Simulation summary

## F2 adsorbed on Si0.5Ge0.5(100)-(2×1), with one Cl on each dimer atom, coverage 0.82 per nm², intact
r²SCAN+rVV10 results
remark: one random arrangement of the alloy; at best metastable, as a reacted form is lower in r2SCAN+rVV10
distortion energy of the surface on adsorption: 0.00 eV
adsorbate preparation energy: 0.01 eV
interaction energy of the deformed adsorbate and surface: -0.16 eV
nonlocal dispersion contribution to the adsorption energy: -0.08 eV
adsorption-induced change in zero-point energy: 0.01 eV
largest harmonic wavenumber of the adsorbed species: 865 cm-1

## Hf(NEtMe)4 adsorbed on a free sheet of graphene, coverage 0.77 per nm², intact
r²SCAN+rVV10 results
distortion energy of the surface on adsorption: 0.00 eV
adsorbate preparation energy: 0.08 eV
interaction energy of the deformed adsorbate and surface: -0.88 eV
nonlocal dispersion contribution to the adsorption energy: -0.64 eV

## (3-aminopropyl)triethoxysilane adsorbed on amorphous SiO2 with 4.1 F per nm², coverage 0.69 per nm², intact
r²SCAN+rVV10 results
remark: one small patch, and a learned potential made the glass; the surface is metastable, as it has a lower form
distortion energy of the surface on adsorption: 1.53 eV
adsorbate preparation energy: 0.25 eV
interaction energy of the deformed adsorbate and surface: -3.07 eV
nonlocal dispersion contribution to the adsorption energy: -0.73 eV

## SiMe3(NHSiMe3) adsorbed on W(110), with half a layer of O in threefold hollows (2×1), coverage 0.88 per nm², intact
r²SCAN+rVV10 results
distortion energy of the surface on adsorption: 0.01 eV
adsorbate preparation energy: 0.03 eV
interaction energy of the deformed adsorbate and surface: -0.88 eV
nonlocal dispersion contribution to the adsorption energy: -0.66 eV

## AlMe2Cl adsorbed on TiN(111), with a full layer of NH in the places of the next N, coverage 1.08 per nm², intact
r²SCAN+rVV10 results
remark: an idealized termination; a bond of the surface opens
distortion energy of the surface on adsorption: 1.07 eV
adsorbate preparation energy: 1.21 eV
interaction energy of the deformed adsorbate and surface: -3.78 eV
nonlocal dispersion contribution to the adsorption energy: -0.44 eV

## trisilylamine adsorbed on Ge(100)-(2×1), with one H on each dimer atom, coverage 0.78 per nm², intact
r²SCAN+rVV10 results
distortion energy of the surface on adsorption: 0.00 eV
adsorbate preparation energy: 0.03 eV
interaction energy of the deformed adsorbate and surface: -0.47 eV
nonlocal dispersion contribution to the adsorption energy: -0.32 eV

## pyridine adsorbed on bare α-Al2O3(0001), coverage 0.73 per nm², intact
r²SCAN+rVV10 results
distortion energy of the surface on adsorption: 0.33 eV
adsorbate preparation energy: 0.04 eV
interaction energy of the deformed adsorbate and surface: -2.40 eV
nonlocal dispersion contribution to the adsorption energy: -0.25 eV

## AlEt3 adsorbed on bare cubic TaN(100), distorted, coverage 0.65 per nm², intact
r²SCAN+rVV10 results
remark: the thin slab distorts; the surface is metastable, as it has a lower form
distortion energy of the surface on adsorption: 0.31 eV
adsorbate preparation energy: 1.08 eV
interaction energy of the deformed adsorbate and surface: -4.04 eV
nonlocal dispersion contribution to the adsorption energy: -0.77 eV

## H2S on the bare (110) surface of rutile TiO2, coverage 0.87 per nm², intact
r²SCAN+rVV10 results
distortion energy of the surface on adsorption: 0.14 eV
adsorbate preparation energy: 0.01 eV
interaction energy of the deformed adsorbate and surface: -0.97 eV
nonlocal dispersion contribution to the adsorption energy: -0.20 eV
adsorption-induced change in zero-point energy: 0.08 eV
largest harmonic wavenumber of the adsorbed species: 2686 cm-1

## SiF2 on an otherwise clean Ru(0001) surface, coverage 0.99 per nm², intact
r²SCAN+rVV10 results
distortion energy of the surface on adsorption: 0.08 eV
adsorbate preparation energy: 0.01 eV
interaction energy of the deformed adsorbate and surface: -3.38 eV
nonlocal dispersion contribution to the adsorption energy: -0.28 eV
adsorption-induced change in zero-point energy: 0.05 eV
largest harmonic wavenumber of the adsorbed species: 885 cm-1

## pyridine adsorbed on bare Pd(111), coverage 0.95 per nm², intact
r²SCAN+rVV10 results
distortion energy of the surface on adsorption: 0.17 eV
adsorbate preparation energy: 0.75 eV
interaction energy of the deformed adsorbate and surface: -3.20 eV
nonlocal dispersion contribution to the adsorption energy: -0.67 eV

## N2O adsorbed on 4H-SiC(0001), with one H on each top Si atom, coverage 1.02 per nm², intact
r²SCAN+rVV10 results
remark: at best metastable, as a reacted form is lower in r2SCAN+rVV10
distortion energy of the surface on adsorption: 0.00 eV
adsorbate preparation energy: 0.00 eV
interaction energy of the deformed adsorbate and surface: -0.13 eV
nonlocal dispersion contribution to the adsorption energy: -0.10 eV
adsorption-induced change in zero-point energy: 0.01 eV
largest harmonic wavenumber of the adsorbed species: 2337 cm-1

## In(NMe2)3 adsorbed on hydroxylated wurtzite ZnO(0001), with 5.6 bridging OH per nm², coverage 0.92 per nm², intact
r²SCAN+rVV10 results
remark: the slab has an unscreened polarization field; a bond of the surface opens
distortion energy of the surface on adsorption: 1.98 eV
adsorbate preparation energy: 1.39 eV
interaction energy of the deformed adsorbate and surface: -7.24 eV
nonlocal dispersion contribution to the adsorption energy: -0.85 eV

## B2H6 on hydroxylated bixbyite Y2O3(111) with 3.1 bridging OH per nm², coverage 0.52 per nm², intact
r²SCAN+rVV10 results
remark: at best metastable, as a reacted form is lower in r2SCAN+rVV10
distortion energy of the surface on adsorption: 0.02 eV
adsorbate preparation energy: 0.02 eV
interaction energy of the deformed adsorbate and surface: -0.58 eV
nonlocal dispersion contribution to the adsorption energy: -0.20 eV

## MoO2Cl2 adsorbed on GaN(0001), with OH on three in four of the top Ga atoms and H2O on the rest, coverage 0.95 per nm², intact
r²SCAN+rVV10 results
remark: the slab has an unscreened polarization field; the surface is metastable, as it has a lower form; a bond of the surface opens
distortion energy of the surface on adsorption: 4.70 eV
adsorbate preparation energy: 2.81 eV
interaction energy of the deformed adsorbate and surface: -8.90 eV
nonlocal dispersion contribution to the adsorption energy: -0.55 eV
adsorption-induced change in zero-point energy: 0.04 eV
largest harmonic wavenumber of the adsorbed species: 984 cm-1

## H2 on the hydroxylated (-111) facet of monoclinic-phase ZrO2 bearing 4.5 bridging OH nm⁻², coverage 0.75 per nm², intact
r²SCAN+rVV10 results
distortion energy of the surface on adsorption: 0.01 eV
adsorbate preparation energy: 0.00 eV
interaction energy of the deformed adsorbate and surface: -0.19 eV
nonlocal dispersion contribution to the adsorption energy: -0.06 eV
adsorption-induced change in zero-point energy: 0.10 eV
largest harmonic wavenumber of the adsorbed species: 4283 cm-1

## Zr(NMe2)4 adsorbed on amorphous HfO2 with 6.7 OH per nm², coverage 0.84 per nm², intact
r²SCAN+rVV10 results
remark: one small patch, and a learned potential made the glass; at best metastable, as a reacted form is lower in r2SCAN+rVV10; a bond of the surface opens
distortion energy of the surface on adsorption: 1.00 eV
adsorbate preparation energy: 1.06 eV
interaction energy of the deformed adsorbate and surface: -4.22 eV
nonlocal dispersion contribution to the adsorption energy: -0.69 eV

## H2Se on bare NiSi(010), Miller indices referred to the Pnma cell with b as the short axis, coverage 0.89 per nm², intact
r²SCAN+rVV10 results
remark: the thin slab distorts; the surface is metastable, as it has a lower form; at best metastable, as a reacted form is lower in r2SCAN+rVV10
distortion energy of the surface on adsorption: 0.11 eV
adsorbate preparation energy: 0.01 eV
interaction energy of the deformed adsorbate and surface: -0.98 eV
nonlocal dispersion contribution to the adsorption energy: -0.21 eV
adsorption-induced change in zero-point energy: 0.06 eV
largest harmonic wavenumber of the adsorbed species: 2295 cm-1

## WCl5/Si(100)-(2×1) with OH and H on opposite ends of each dimer and every OH on the same side of the row, coverage 0.85 per nm², intact
r²SCAN+rVV10 results
distortion energy of the surface on adsorption: 0.36 eV
adsorbate preparation energy: 0.58 eV
interaction energy of the deformed adsorbate and surface: -2.41 eV
nonlocal dispersion contribution to the adsorption energy: -0.49 eV
adsorption-induced change in zero-point energy: 0.02 eV
largest harmonic wavenumber of the adsorbed species: 389 cm-1

## atomic O adsorbed on β-Si3N4(0001) with 6.0 F and 6.0 NH per nm², coverage 0.67 per nm²
r²SCAN+rVV10 results
remark: a bond of the surface opens
distortion energy of the surface on adsorption: 3.05 eV
interaction energy of the deformed adsorbate and surface: -5.49 eV
nonlocal dispersion contribution to the adsorption energy: -0.11 eV
adsorption-induced change in zero-point energy: 0.11 eV
largest harmonic wavenumber of the adsorbed species: 1089 cm-1

## atomic F adsorbed on AlN(0001), with three F for every four top Al atoms, coverage 1.00 per nm²
r²SCAN+rVV10 results
remark: the slab has an unscreened polarization field; a bond of the surface opens
distortion energy of the surface on adsorption: 2.98 eV
interaction energy of the deformed adsorbate and surface: -6.05 eV
nonlocal dispersion contribution to the adsorption energy: -0.10 eV
adsorption-induced change in zero-point energy: 0.05 eV
largest harmonic wavenumber of the adsorbed species: 464 cm-1

## Hf(MeCp)2Me(OMe) adsorbed on bare Co(0001), coverage 0.68 per nm², intact
r²SCAN+rVV10 results
remark: at best metastable, as a reacted form is lower in r2SCAN+rVV10
distortion energy of the surface on adsorption: 0.04 eV
adsorbate preparation energy: 1.35 eV
interaction energy of the deformed adsorbate and surface: -3.00 eV
nonlocal dispersion contribution to the adsorption energy: -0.90 eV

## CF4 on an unsupported h-BN monolayer, coverage 0.74 per nm², intact
r²SCAN+rVV10 results
distortion energy of the surface on adsorption: 0.00 eV
adsorbate preparation energy: 0.00 eV
interaction energy of the deformed adsorbate and surface: -0.21 eV
nonlocal dispersion contribution to the adsorption energy: -0.14 eV
adsorption-induced change in zero-point energy: 0.01 eV
largest harmonic wavenumber of the adsorbed species: 1239 cm-1

## CH3 on θ = 0.25 ML O (fcc hollows, 2×2) on Ir(111), coverage 0.98 per nm², intact
r²SCAN+rVV10 results
distortion energy of the surface on adsorption: 0.08 eV
adsorbate preparation energy: 0.30 eV
interaction energy of the deformed adsorbate and surface: -2.65 eV
nonlocal dispersion contribution to the adsorption energy: -0.21 eV
adsorption-induced change in zero-point energy: 0.18 eV
largest harmonic wavenumber of the adsorbed species: 3119 cm-1